r2SCAN with the RPA's correction predicts that a neutral Cu vacancy in AgCuHgSiSe4 (I-4) has a Cu vacancy formation energy with RPA correction of 0.63 eV.
r2SCAN with the RPA's correction gives V_Cu× in Cu2GaAlSe4 (I-4) a Cu vacancy formation energy with RPA correction of 0.66 eV.
r2SCAN+rVV10 with the RPA's correction predicts that a neutral Cu vacancy in chalcopyrite CuGaTe2 (I-42d) has a Cu vacancy formation energy with RPA correction of 0.47 eV.
r2SCAN+rVV10 with the RPA's correction predicts that V_Cu× in Cu2InBSe4 (I-4) has a Cu vacancy formation energy with RPA correction of 0.48 eV.